According to HSE06 hybrid DFT, oxygen-site sulfur next to copper at an interstitial site in m-hafnium oxide (lowest-energy configuration for each charge state) (remark: the supercell may bias an open shell's anisotropy; not checked against measurements) has a lowest principal value of the force dipole tensor at defect charge q = +2, Fermi level at the top of the valence band (positive when it dilates the crystal) of 10.2 eV, an elastic dipole P_mid (intermediate eigenvalue, positive for outward expansion of the crystal), charge +2, E_F = VBM of 14.0 eV and a maximum eigenvalue of the elastic dipole tensor P_ij for q = +2 and E_F = E_VBM (positive = expansive) of 32.2 eV.
At the DD-r2SCAN level, silicon-site boron next to a silicon monovacancy in zinc-blende silicon carbide (lowest-energy configuration for each charge state) (remark: the spin is unsure; the pair may not be bound; not checked against measurements) shows a lowest principal value of the force dipole tensor at defect charge q = -2, Fermi level at the top of the valence band (positive when it dilates the crystal) of -7.2 eV, an elastic dipole P_mid (intermediate eigenvalue, positive for outward expansion of the crystal), charge -2, E_F = VBM of -5.3 eV and a maximum eigenvalue of the elastic dipole tensor P_ij for q = -2 and E_F = E_VBM (positive = expansive) of -1.2 eV.